DFT results

We ran BLYP on a neutral Si vacancy (site 7 of 8) in GeSi4 (space group Cm) (30-atom cell, Si-rich) (remark: doubtful: it includes the strain energy of another functional's geometry) and found that its defect formation enthalpy ΔH_f is 3.42 eV.

We ran LDA on 3R-WS₂ (space group R3m) and found that its ΔE_f is -1.08 eV/atom. When WS2 (C7, P63/mmc) is measured, the formation enthalpy is -259.4 kJ/mol (298.15 K).

When O1-LiTiS₂ is calculated with r²SCAN, the electronic DOS in a window of about ±0.2 eV centered on the Fermi energy is 0.489 states/eV per atom and the average v_F is 3.862 10⁵ m/s.

When CoPt₂Si₆ (space group Immm) is calculated with r²SCAN (remark: doubtful: it includes the strain energy of another functional's geometry), the ΔE_f is -0.45 eV/atom.

When a silver-on-mercury substitution (AgHg) in HgZn₂SeTe₂ (space group Cm) (+4.5% biaxial strain in the (101̄0) plane (indexed on the ordered cell), 1 in 4) is calculated with PBEsol, the substitution energy E_sub is 0.67 eV.

We ran MACE-MPA-0 (machine-learned potential) on Y₄Al₂SnPbSi₄ (space group P1̄) and found that its compression modulus is 70 GPa.

We ran PET-OMat-S (machine-learned potential) on Ba₂TiVO₆ (space group P4/mmm) and found that its mean atomic volume is 13.0 Å³/atom.

When the (10-11) surface of GeSb2Te4 (space group R-3m) (7.6 Å film) is calculated with r²SCAN, the electronic DOS in a window of about ±0.2 eV centered on the Fermi energy is 0.502 states/eV per atom.

We ran MACE-MPA-0 (machine-learned potential) on Ni2GeSi (space group P21) (remark: without LO-TO splitting) and found that its maximum zone-center phonon frequency (no LO-TO splitting) is 339 cm⁻¹.

We ran PBEsol on the (101) facet of Th₂Ag (space group I4/mcm) (thickness t = 4.5 Å) and found that its electronic DOS in a window of about ±0.2 eV centered on the Fermi energy is 1.301 states/eV per atom.

We ran LDA on the (010) facet of InGa₂AlP₄ (space group Cm) (thickness t = 9.8 Å) and found that its IP is 5.63 eV.

We ran HSE06 on the (110) facet of clausthalite (PbSe) (thickness t = 4.4 Å) and found that its IP is 5.22 eV.

When As substituting for Se in MgZnSSe (space group Pmm2) (1 in 8) is calculated with RPBE, the net spin magnetisation per cell is 1 μ_B and the maximum site-projected spin moment is 0.570 μ_B.

When a lithium-on-gold substitution (LiAu) (next to 8 Cu and 4 Pd) in PdAu₂Cu₅ (space group P4/mmm) (substituted fraction x = 1/8) is calculated with PBE, the electronic DOS in a window of about ±0.4 eV centered on the Fermi energy is 0.300 states/eV per atom.

We ran PBE on the (100) facet of TiSe (space group Pnma) (thickness t = 9.6 Å) (remark: doubtful: it includes the strain energy of another functional's geometry) and found that its specific surface energy is 1.18 J m⁻².

We ran PBE on a neutral vacant gallium site (VGa) in a sheet of GaS (36-atom simulation cell) and found that its thickness d from the bottommost to the topmost atom is 4.703 Å, its mean radial shift ⟨Δr⟩ of the defect's first neighbours (negative if inward) is 0.111 Å and its max. displacement of host atoms is 0.792 Å.

We ran r²SCAN on the neutral arsenic self-interstitial (Asᵢ) in Al₄AsP₃ (space group P4̄3m) (32-atom simulation cell) (remark: doubtful) and found that its net spin magnetisation per cell is 0.985 μ_B.

When a neutral Si-on-Fe antisite in La2FeCoSi2 (space group P-4m2) (24-atom cell, from the pure elements) is calculated with MACE-MPA-0 (machine-learned potential), the defect formation enthalpy ΔH_f is 0.55 eV.

We ran r2SCAN+SOC on Nb₂CSb MAX phase (space group P6₃/mmc) and found that its electronic DOS in a window of about ±0.2 eV centered on the Fermi energy is 0.502 states/eV per atom.

We ran PBE on a neodymium-on-cerium substitution (NdCe) in CeB₆ (space group Pm3̄m) (substituted fraction x = 1/4) and found that its substitution energy E_sub is 0.00 eV.

When a (100) thin film of CsNa₂BO₃ (~9 Å thick, outermost O replaced by S) is calculated with RPBE, the EA is 1.54 eV.

We ran PET-OMAD-S (machine-learned potential) on Sc₄AlN₅ (space group I4/m) and found that its lowest zone-centre optic mode frequency (negative when imaginary) is 108.0 cm⁻¹.

We ran r²SCAN on rock salt KF (remark: doubtful: it includes the strain energy of another functional's geometry) and found that its ΔE_f is -2.92 eV/atom. In experiments on it, the formation enthalpy is -563 kJ/mol (standard enthalpy).

When a free-standing 2D crystal of SnO is calculated with r2SCAN+D3(BJ), the calculated largest spacing between adjacent energy levels near the Fermi level is 3.423 eV and the calculated energy of the lowest unoccupied state relative to the highest occupied state is 3.423 eV.